Simulation summary

hexagonal Y$_{2}$O$_{3}$ (#164); HSEsol; calculated energy band gap 5.72 eV [lab value: Y2O3 (Ia-3): band gap = 5.6 eV (approximate value)]
SiSSe (#156); PBE+D3(BJ); minimum optical phonon frequency ω$_{min}$ at the Γ point (imaginary modes negative) 177.6 1/cm
AgLi$_{6}$BiO$_{6}$ (#166); PBE; reciprocal of the direction-averaged inverse hole effective mass 1.761 mₑ
Mo$_{2}$SeS$_{3}$, atomically thin sheet, uniaxial strain of -1.6% parallel to the shortest primitive vector; PET-MAD-S 1.6+D3(BJ) (machine-learned potential); strain energy per atom 3.074 meV atom⁻¹; uniaxial membrane stress (negative in compression) -2.082 N/m
NaNbS$_{2}$ (#194), biaxially strained by -3.6% in the (10$\bar{1}$0) plane; PBE; minimum optical phonon frequency ω$_{min}$ at the Γ point (imaginary modes negative) 60.64 1/cm
Fe$_{2}$CoNi (#25), lattice fixed to that of Fe$_{2}$PdNi; PBEsol; total magnetic moment per atom 1.95 μB per atom
Ta$_{3}$NbCo$_{8}$ (#160), opposite spins on successive (11$\bar{2}$0) layers; PBE; DOS near E$_{F}$ (about ±0.4 eV) 1.432 states/eV per atom; largest local spin magnetic moment μ$_{spin}$ 0.010 Bohr magnetons
Ru$_{2}$IrNiSi$_{8}$ (#160), at 10 GPa; PBE; DOS near E$_{F}$ (about ±0.4 eV) 0.358 states/eV per atom